Simulation summary

* MoO$_{2}$(NH$_{3}$)Cl$_{2}$(ads) on β-Mo$_{2}$N(001) (Mo/N-term.): rev-vdW-DF2 (remark: this method missed its lab check) E$_{f}$ [Mo(s)/HCl(g)/NH$_{3}$(g)/H$_{2}$O(g)/H$_{2}$(g) references] -7.06 eV
* O adatom on Mo(110) already carrying 4.5 N(CH$_{3}$)$_{2}$ species/nm², surface cell area 1.12 nm²: RPBE//rev-vdW-DF2 (remark: the same calculation in rev-vdW-DF2 missed its lab check on clean surfaces) formation energy (reference species: H$_{2}$O(g), H$_{2}$(g)) -1.11 eV, ΔΔE_ads vs. clean surface (positive = weaker binding) 0.30 eV
* molecular N$_{2}$ interstitial defect in a-InGaZnO$_{4}$ cooled at a rate of 3 K ps⁻¹, site beside a cavity, molecular N$_{2}$ when q = 0, no metal–N bond at either end, n-type limit with E$_{F}$ at the CBM, vs. N$_{2}$ gas: r2SCAN (remark: a learned potential made the glass; not checked against measurements; without dispersion; one site in one model) E$_{f}$ (q = 0) 1.01 eV
* CH3CCH3 adsorbed on N/Ti-terminated TiN(100): r²SCAN+rVV10//rev-vdW-DF2 (remark: the same calculation in rev-vdW-DF2 missed its lab check) formation energy (reference species: CH$_{4}$(g), H$_{2}$(g)) 3.16 eV
* vacant lattice site on the (10-10) surface of Ru in the hcp structure, ideal surface with the energetically preferred termination: RPBE (remark: not checked against measurements) bulk-referenced formation energy 0.98 eV
* adsorbed CH$_{2}$CNCH$_{2}$ on Al-terminated RuAl(100): optB88-vdW//rev-vdW-DF2 (remark: the same calculation in rev-vdW-DF2 missed its lab check) formation energy relative to CH$_{4}$(g), NH$_{3}$(g) and H$_{2}$(g) 2.84 eV
* adsorbed cyclo-CH$_{2}$CH$_{2}$CH$_{2}$CH$_{2}$CH$_{2}$CH on the (211) surface of rhodium: r²SCAN+rVV10//rev-vdW-DF2 (remark: the same calculation in rev-vdW-DF2 missed its lab check; the slab's lower magnetic state isn't used) formation energy (reference species: CH$_{4}$(g), H$_{2}$(g)) 3.73 eV
* CH3C(C)O adsorbed on Si-terminated MnP-type RhSi(011) (axes b < a < c): optB88-vdW//rev-vdW-DF2 (remark: the same calculation in rev-vdW-DF2 missed its lab check) formation energy relative to CH$_{4}$(g), H$_{2}$O(g) and H$_{2}$(g) 3.06 eV
* NH2NH adsorbed on Ni(111): RPBE//rev-vdW-DF2 (remark: the same calculation in rev-vdW-DF2 missed its lab check) formation energy (reference species: NH$_{3}$(g), H$_{2}$(g)) 1.64 eV
* interstitial H near the interface of amorphous HfO2 on amorphous InGaZn4O7, 5.8 Å into the amorphous HfO2 from interface 2, bonded to 1 O at charge +1, bonded to 2 Hf at charge -1, Fermi level at the VBM of amorphous InGaZn4O7, against H2 molecules: HISS (remark: one site in one model; its depth differs with its charge; not checked against measurements) E$_{f}$ (q = +1) -4.09 eV
* IrH(PF$_{3}$) adsorbed on the Ir (111) facet: RPBE//rev-vdW-DF2 (remark: the same calculation in rev-vdW-DF2 missed its lab check; some starts fell apart, so it may be short-lived) formation energy relative to Ir(s), HF(g), PH$_{3}$(g) and H$_{2}$(g) -1.40 eV
* self-trapped holes (a peroxide at charge +2) in amorphous In-Ga-Zn oxide (In:Ga:Zn = 3:1:1), on atoms within a few Å of an O site at the top of the valence band, originally bonded to Ga at 1.83 Å, Zn at 2.03 Å, In at 2.10 Å, Fermi level at the conduction band minimum, against the perfect film: HSE06 (remark: a learned potential made the glass; not checked against measurements, and a related check on crystals missed; one site in one model) E$_{f}$ (q = +2) 3.03 eV